{"compound": "Y3Pd2Ag3", "space_group": "P-62m", "method": "r2SCAN+rVV10", "D_calc [g cm⁻³]": 7.78, "energy above the convex hull of competing phases [meV atom⁻¹]": 17, "E_coh [eV per atom]": 4.49, "D(EF) [per eV per atom]": 0.68}
{"compound": "NiGeSb", "space_group": "Pbca", "method": "r2SCAN+rVV10", "D_calc [g cm⁻³]": 7.94, "energy above the convex hull of competing phases [meV atom⁻¹]": 36, "E_coh [eV per atom]": 4.08, "D(EF) [per eV per atom]": 0.18}